1. BaIrSn (C2/m), 193Ir Mössbauer spectrum: r2SCAN quadrupole splitting (Ir) 4.14 mm/s, field gradient Vzz (Ir) 26.4 ×10²¹ V/m², field gradient's asymmetry (Ir) 0.30
2. Na3Pu3TeS8 (R-3m): r2SCAN shifted to the HSE06 gap onset of direct absorption at 10 per μm 3.01 eV
3. La₂VPt₃Ge₄ (P-4m2, No. 115): r2SCAN field gradient Vzz (V) 0.07 ×10²¹ V/m², field gradient's asymmetry (V) 0.00
4. K3HgMn2Cl9 (P-3m1): r2SCAN+SOC orbital moments (spins along c, Mn) 0.004 μB, orbital moments (spins along a, Mn) 0.004 μB
5. La₈Sc₂In (C2/m, No. 12): r2SCAN field gradient Vzz (Sc) 0.93 ×10²¹ V/m², field gradient's asymmetry (Sc) 0.69, quadrupole coupling size (Sc) 4.93 MHz, highest NQR line (Sc) 1.00 MHz, field gradient Vzz (In) 1.10 ×10²¹ V/m², field gradient's asymmetry (In) 0.49
6. YFeRuB₂ (I-4m2, No. 119): r2SCAN+SOC orbital moments (spins along a, Y) -0.006 μB
7. trigonal La₂O₂S(0001)/cubic PbS(111) junction: r2SCAN+rVV10 with HSE06 band edges (remark: this method missed its lab check) conduction offset (film less substrate) 2.23 eV
8. Ba₂YTaO₆ (barium yttrium tantalate) (I4/m, No. 87), Ta-site W: r2SCAN with HSE06 band edges (remark: further charges may be stable) zero phonon line (hole capture at charge 0) 4.04 eV, relaxation energy (hole capture at charge 0) 0.95 eV, mean phonon energy (hole capture at charge 0) 84 meV, emission peak if radiative (hole capture at charge 0) 3.09 eV, emission width at 300 K (hole capture at charge 0) 0.69 eV
9. V5Co (Cmmm): r2SCAN Young's modulus 190 GPa, universal anisotropy index 0.46
10. V₂RhPtH (P4/mmm, No. 123): r2SCAN field gradient Vzz (Pt) -0.42 ×10²¹ V/m², field gradient's asymmetry (Pt) 0.00
11. V₂AuN (R-3m, No. 166): r2SCAN quadrupole coupling size (Au) 239 MHz, highest NQR line (Au) 120 MHz
12. Ta₂VIr (P4₂/mmc, No. 131), recoil-free γ-ray resonance absorption by iridium-193: r2SCAN quadrupole splitting (Ir) 1.27 mm/s, field gradient Vzz (Ir) 8.13 ×10²¹ V/m², field gradient's asymmetry (Ir) 0.31
13. Ca₂TiSnSi₂O₁₀ (P-1, No. 2), Ca-site Pr, in the growth regime where the defect forms most readily: r2SCAN with HSE06 band edges (remark: further charges may be stable) formation energy with Fermi level in mid gap -0.63 eV
14. SiC(100) (F-43m) contacted by monoclinic Co₂Al₉(001): r2SCAN+rVV10 with HSE06 band edges (remark: this method failed a lab check: a barrier's change between two metals on one substrate) electron barrier 1.05 eV, hole barrier 1.18 eV
15. Mg₆TiO₈ (Fm-3m, No. 225), O-site N, Wyckoff 24e, x = 0.23, y = 0, z = 0: r2SCAN with HSE06 band edges transition level above valence band (+3/+2) 0.00 eV, transition level below conduction band (+3/+2) 5.47 eV
16. beta-silver bismuth selenide, Bi self-interstitial, in the growth regime where the defect forms most readily: r2SCAN with HSE06 band edges (remark: further charges may be stable) formation energy with Fermi level at valence band top (charge +3) 0.43 eV, formation energy with Fermi level at valence band top (charge +2) 1.14 eV, formation energy with Fermi level at valence band top (charge +1) 1.86 eV, formation energy with Fermi level at valence band top (charge 0) 2.59 eV